amino-functionalized (001) facet of monoclinic-phase HfO2, carrying 3.8 NH2 bridges and 3.8 OH bridges per nm², C atom (in CHO2; bonded to H and 2 O) of reacted HCOOH (split into CHO2 (on Hf) and H (on N)), at a coverage of 0.95/nm² by r2SCAN on r2SCAN+rVV10 geometries (remark: the surface is metastable, as it has a lower form; other products may be lower; less sure, as electrons probably drifted into a level that the hole pulls down) -> Bader charge of C with the core hole (hole charge included) 0.51 e, Bader electrons gained by the adsorbate upon core-hole creation (overestimates the charge transfer) 0.37
bare Cu(111), C atom (in C5H4; bonded to 2 C, and to 2 Cu of the surface) of the adsorbed product of the step C5H5* → C5H4* + H* (earlier: Cp is adsorbed alone), coverage 1.14 per nm² by r2SCAN on r2SCAN+rVV10 geometries (remark: the product may have lower forms) -> ground-state partial charge on C from Bader analysis -0.26 e, Bader charge of C with the core hole (hole charge included) -1.10 e, Bader electrons gained by the adsorbate upon core-hole creation (overestimates the charge transfer) 0.84
Ru(0001) surface with a 1/4 ML p(2×2) oxygen adlayer in hcp hollow sites, C atom (bonded to 2 H, N and C; C-N 1.47 Å, C-C 1.52 Å; one of 2 alike) of intact adsorbed SiH2(NEt2)2, at a coverage of 0.57/nm² by r2SCAN on r2SCAN+rVV10 geometries (remark: partly dissociated, with a bond stretched by over 18%; at best metastable, as a reacted form is lower; a bond of the surface opens) -> ground-state partial charge on C from Bader analysis 0.38 e, Bader charge of C with the core hole (hole charge included) -0.74 e, Bader electrons gained by the adsorbate upon core-hole creation (overestimates the charge transfer) 0.43, full span of initial-state C 1s XPS shifts within the set of like atoms (highest − lowest) 0.09 eV